At the HSE level, rutile tin dioxide (P4_2/mnm) shows a computed min. direct gap of 2.84 eV. Measurements on it find a band gap of 3.6 eV (rutile, single crystal).

According to r2SCAN+U, MoO2F (P6_3/m) (temperature: 300) has a 4-phonon to total scattering rate ratio τ_4ph⁻¹/τ_tot⁻¹ for heat-carrying modes (phonon BTE, r2SCAN+U, 300 K) of 21.1 % and a r2SCAN+U BTE phonon MFP at 50% thermal conductivity accumulation at 300 K of 31.8 nm.

According to r²SCAN, AlCP2N3 (P2_1/m) has a mean atomic volume of 11 Å³ per atom.

At the r2SCAN+U level, NiMnIn2O6 (P2_1/c) shows a mean atomic volume of 10 Å³ per atom.